Computed values

With rev-vdW-DF2, we obtain for the step in which adsorbed IrH(CO)₃ and adsorbed H react to give adsorbed Ir(CO)₃ and adsorbed H₂ on Ir(111) (remark: a lower path, on which other bonds change too, may exist) a TS Ir···H distance (bond cleavage) of 2.85 angstrom, a H–H distance at the transition state (forming bond) of 0.77 angstrom, a ν_imag of the transition state (magnitude, slab frozen) of 360 cm^-1, a net Bader charge of the adsorbate at the transition state of -0.01 e and a ZPE difference between transition state and initial state of -0.06 eV.